Simulation summary

With DFT-r2SCAN, we obtain for AcRh2Si2 (001) in No. 14 a surface energy γ of 1.39 J m⁻². With DFT-r2SCAN, we obtain for Nb16Co16AlGe12Si3 (310) in No. 217 (spin polarization neglected) a surface energy γ of 2.79 J m⁻². Calculations on the (021) surface of CrB-type HfAl in Cmcm with DFT-r2SCAN yield a surface energy γ of 1.98 J m⁻². With r²SCAN+rVV10, we obtain for CdZn2Se3 (22-1) in No. 9 a surface energy γ of 0.66 J m⁻². Calculations on the (01-11) surface of Ag2Pt3TiSe6 in P-3m1 with r²SCAN+rVV10 yield a surface energy γ of 0.67 J m⁻². With r²SCAN+rVV10, we obtain for PbLa3Sb4Se4S8 (20-1) in No. 1 a surface energy γ of 0.53 J m⁻². With DFT-r2SCAN, we obtain for Mg15PtO16 (201) in No. 131 (remark: perhaps lowered by a distortion) a surface energy γ of 0.14 J m⁻². Calculations on Bi11MnO11(SO3)6F (10-1) in No. 1 with DFT-r2SCAN (remark: perhaps lowered by a distortion) yield a surface energy γ of 0.33 J m⁻².